1. barium lanthanum niobium sulfide (Ba2LaNbS6) [C2/m], +1.6% biaxial strain in the (001) plane, other dimensions held: WC average electron effective mass 0.45 m_e
2. gallium indium yttrium nitride (GaInY2N4) [P2/m]: DFT (LDA) (remark: doubtful) average electron effective mass 0.24 m_e
3. K2SeBr6 [Fm-3m], +1% uniaxial strain along [110]: DFT (LDA) (remark: doubtful) average electron effective mass 0.26 m_e
4. GeSi3 [P3m1], +2.4% biaxial strain in the (0001) plane: GLLB-SC average electron effective mass 0.29 m_e
5. Ti3SiO8 [C2/m]: DFT-PBE (remark: doubtful) average electron effective mass 0.93 m_e
6. Rb2SeCl3I3 [R3m], at 6 GPa: PBE+D3(BJ) average electron effective mass 0.20 m_e
7. Cd4SeTe3 [Pmm2], -3% biaxial strain in the (100) plane: r2SCAN+rVV10 average electron effective mass 0.09 m_e
8. silver aluminum gallium selenide (Ag2AlGaSe4) [I-4]: DFT-r2SCAN average electron effective mass 0.13 m_e
9. MgZnBr2I2 [Pmm2]: vdW-DF-cx average electron effective mass 0.31 m_e
10. Mn2CuSbSe4 [Cm]: DFT-PBEsol (remark: doubtful: the gap is so narrow that the bands may be inverted) average electron effective mass 0.56 m_e
11. Ti2PtNiSn2 intermetallic [R3m]: DFT-PBEsol average electron effective mass 1.38 m_e
12. aluminum nitride (AlN), +2.4% shear strain between [0001] and [11-20]: DFT-r2SCAN average electron effective mass 0.31 m_e